Formula	System	Method	Remark	Lowest-energy charge state with the Fermi level at the Si$_{0.75}$Ge$_{0.25}$ valence band edge [e]	q(E$_F$ = E$_{CBM}$), Si$_{0.75}$Ge$_{0.25}$ [e]
Au-on-Si substitution near the interface of HfO$_2$/SiO$_2$ on Si$_{0.75}$Ge$_{0.25}$(001) coherently strained to Si	interface 1 (upper (001) face of Si$_{0.75}$Ge$_{0.25}$ under SiO$_2$), 3.0 Å into Si$_{0.75}$Ge$_{0.25}$	TASK	one site in one model; shallow levels aren't counted	0.00	-1